{"formula": "AuSn5Te4", "sg": "I4/mmm", "xc": "r²SCAN+rVV10", "volume per atom [A^3/atom]": 29}